Simulation summary

With r2SCAN, we obtain for the La-Rh-Al compound LaRh2Al9 (space group I4_1/amd) a n(Al 3p) per atom summed over filled states of 2.1 and a mean energy of the filled aluminum 3p states measured from the Fermi level of -4.21 eV.
Calculations on rubidium scandium uranium selenide (Rb3Sc2USe6) (space group C2/m) with r2SCAN+rVV10 yield a n(Se 4p) per atom summed over filled states of 4.9 and a DOS-weighted average of E − E_VBM over occupied Se 4p states of -3.51 eV.
Calculations on gadolinium indium sulfide (Gd3InS6) (space group Pnnm) with r2SCAN yield a n(S 3p) per atom summed over filled states of 4.7 and a DOS-weighted average of E − E_VBM over occupied S 3p states of -2.18 eV.
With r2SCAN+rVV10, we obtain for sodium cadmium selenide (Na2CdSe2) (space group P3m1) a n(Cd 4d) per atom summed over filled states of 10, a DOS-weighted average of E − E_VBM over occupied Cd 4d states of -7.97 eV, a n(Se 4p) per atom summed over filled states of 5.2 and a DOS-weighted average of E − E_VBM over occupied Se 4p states of -1.39 eV.
Calculations on the Ba-Ni-Ir compound Ba2NiIr (space group R3m) with r2SCAN+rVV10 yield a n(Ba 5p) per atom summed over filled states of 6.0, a mean energy of the filled barium 5p states measured from the Fermi level of -13.72 eV, a n(Ni 3d) per atom summed over filled states of 8.9, a mean energy of the filled nickel 3d states measured from the Fermi level of -1.63 eV, a n(Ir 5d) per atom summed over filled states of 8.5 and a mean energy of the filled iridium 5d states measured from the Fermi level of -2.22 eV.
With r2SCAN, we obtain for the Y-Sc compound Y5Sc3 (space group Cmmm) a n(Y 4d) per atom summed over filled states of 2.2, a mean energy of the filled yttrium 4d states measured from the Fermi level of -0.92 eV, a n(Sc 3d) per atom summed over filled states of 1.7 and a mean energy of the filled scandium 3d states measured from the Fermi level of -0.81 eV.
With r2SCAN, we obtain for yttrium zinc silicide (Y3Zn2Si4) (space group C2/m) a n(Y 4d) per atom summed over filled states of 2.4, a mean energy of the filled yttrium 4d states measured from the Fermi level of -2.48 eV, a n(Zn 3d) per atom summed over filled states of 9.9, a mean energy of the filled zinc 3d states measured from the Fermi level of -8.16 eV, a n(Si 3p) per atom summed over filled states of 3.2 and a mean energy of the filled silicon 3p states measured from the Fermi level of -3.66 eV.
Calculations on ZnC4O4·2H2O (space group C2/c) with r2SCAN yield a n(O 2p) per atom summed over filled states of 4.9 and a DOS-weighted average of E − E_VBM over occupied O 2p states of -3.25 eV.
Calculations on C2H2BNF4 (space group P2_1) with r2SCAN+rVV10 yield a n(C 2p) per atom summed over filled states of 2.6, a DOS-weighted average of E − E_VBM over occupied C 2p states of -4.11 eV, a n(H 1s) per atom summed over filled states of 0.7, a DOS-weighted average of E − E_VBM over occupied H 1s states of -4.46 eV, a n(B 2p) per atom summed over filled states of 0.9 and a DOS-weighted average of E − E_VBM over occupied B 2p states of -5.10 eV.
Calculations on Ba1 Cu2 S1 Se3 Sn1 (space group P1) with r2SCAN+rVV10 yield a n(Sn 5p) per atom summed over filled states of 2.1, a n(Se 4p) per atom summed over filled states of 4.8, a DOS-weighted average of E − E_VBM over occupied Se 4p states of -2.91 eV, a n(S 3p) per atom summed over filled states of 4.9 and a DOS-weighted average of E − E_VBM over occupied S 3p states of -3.73 eV.
Calculations on monoclinic double perovskite Lu2NiMnO6 with r2SCAN+U yield a n(Mn 3d) per atom summed over filled states of 4.8, a DOS-weighted average of E − E_VBM over occupied Mn 3d states of -4.01 eV, a n(O 2p) per atom summed over filled states of 5.0 and a DOS-weighted average of E − E_VBM over occupied O 2p states of -2.78 eV.
Calculations on the Sc-Mg-Pd compound ScMg4Pd15 (space group P4/mmm) with r2SCAN yield a n(Sc 3d) per atom summed over filled states of 1.7, a mean energy of the filled scandium 3d states measured from the Fermi level of -2.65 eV, a n(Pd 4d) per atom summed over filled states of 9.4 and a mean energy of the filled palladium 4d states measured from the Fermi level of -2.60 eV.